Computed values

Mo at the Al position in alpha-Al2O3 [R-3c] (charge state +3) was studied in DFT (r2SCAN) (remark: such values missed their lab check, which had only other elements), where its initial-state ΔBE(Al 2p) vs. defect-free crystal (single atom at r = 2.8 Å from defect center) equals 1.53 eV, its average change in aluminum 2p binding energy from its perfect-crystal value for 3 atoms 2.9 Å from the defect center (initial-state approximation) equals 1.40 eV and its average change in aluminum 2p binding energy from its perfect-crystal value for 2 atoms 3.3 Å from the defect center (initial-state approximation) equals 1.19 eV.